crystal; space group; case; method; remark; result; observed
AlInGa₆Sb₈; F-43m; +3% (110) biaxial strain, out-of-plane dimension fixed; r2SCAN; -; "strain energy 19.39 meV/atom; mean in-plane stress (negative in compression) 3.283 GPa"; -
SnGe3Se4; Pm; +2% uniaxial strain along [100]; GW (G₀W₀@PBEsol); -; computed E_gap 0.9 eV; -
YGaAl4N6; Cm; +4.5% biaxial strain in the (100) plane; PBEsol; -; electron effective mass 0.28 mₑ; -
SnPtS₄; -; nanosheet, +2% in-plane biaxial strain; PBEsol; -; IP 6.4 eV; -
purple plague (AuAl₂); -; -; PBEsol; -; "single-crystal elastic constant C44 52.72 GPa; Poisson's ratio (Hill) 0.339; longitudinal sound speed in the polycrystalline material 4.706 km/s; aggregate shear-wave velocity VS 2.321 km/s; Debye temperature from elastic constants 295.8 K"; Debye temperature 192 K (from 197Au recoil-free fraction, Mössbauer recoil-free fraction)
Co₂NiSi₆; Immm; -; PBEsol; -; "a-axis lattice constant 3.760 Å; b lattice parameter 5.334 Å; cell parameter along the c axis 11.30 Å; theoretical density 5.058 g/cm³; average nearest-neighbor distance ⟨dNN⟩ 2.298 Å; shortest Ni–X distance (X in the first shell) 2.316 Å"; -
Hf₂Zr₃TaN₆; P3m1; -; r2SCAN; -; "a-axis lattice constant 3.126 Å; cell parameter along the c axis 16.45 Å; theoretical density 10.68 g/cm³; average nearest-neighbor distance ⟨dNN⟩ 2.249 Å; shortest N–X distance (X in the first shell) 2.227 Å; distance from N to its farthest first-shell neighbor 2.324 Å"; -
EuCdZnP₂; P3m1; ε_biax = -3% in the (11-20) plane; PBEsol; -; out-of-plane strain normal to (11-20) 2.301 %; -
cubic perovskite LaGaO₃; -; under 6 GPa pressure; PBEsol; without LO-TO splitting; maximum zone-center phonon frequency (no LO-TO splitting) 696 cm⁻¹; -
Ge₄C; I-4m2; -; PBEsol; -; atomic volume 18 A^3/atom; -
CdZnO2; Cm; at 12 GPa; PBEsol; -; atomic volume 13 A^3/atom; -
KSrZrNbO₆; P4/nmm; +2.25% (001) biaxial strain, out-of-plane dimension fixed; PBEsol; doubtful; electron effective mass 0.44 mₑ; -